Computed values

With transition-state theory on r2SCAN+rVV10, we obtain for the reaction [C4H10O3Si]H* + Hf(NMe2)4 → [C4H10O3Si]Hf(NMe2)3* + HNMe2 (Hf(NMe2)4 = tetrakis(dimethylamido)hafnium) at a full inhibitor layer of butyltrihydroxysilane (bound by Si(nBu)(OH)3 + OH* → SiC4H11O3* + H2O; 4.2 per nm²) on amorphous HfO2 with 6.7 OH per 100 Å² of surface (10 Pa gas pressure, 1.19 nm² cell) (remark: not checked against measurements; one patch of a glass that a learned potential made; the reference layer relaxed to a lower form; with estimated vibrations) a log10 of the net rate per site in s⁻¹, ignoring competing reactions (150 °C) of -1.5, a log10 of the net rate per site in s⁻¹, ignoring competing reactions (250 °C) of -2.3 and a log10 of the net rate per site in s⁻¹, ignoring competing reactions (350 °C) of -2.9.